Computed values

Ru(cyclo[CCHCHCHCH])(C2H5)(CO)2 adsorbed on Ru(0001)
functional: RPBE//rev-vdW-DF2
remark: the same calculation in rev-vdW-DF2 missed its lab check; a ligand is bound by another atom than usual
formation energy relative to Ru(s), CH4(g), H2O(g) and H2(g): 11.11 eV

baddeleyite-type hafnium oxide, iron interstitial defect (Fe_i), charge -1, spin 1/2, about C1 symmetry, nucleus: Hf with 7 O at 2.10 to 2.26 Å and 1 Fe at 2.70 Å, 2.7 Å from the atom with the most spin
functional: HSE06 hybrid DFT
spin-up minus spin-down electron count in the atom's Voronoi cell: -0.091 electrons
s-projected spin magnetization within the atom's PAW sphere: -0.001 electrons
site-projected net spin of p character (PAW sphere): -0.002 electrons
atomic d spin population ρd (PAW sphere): -0.080 electrons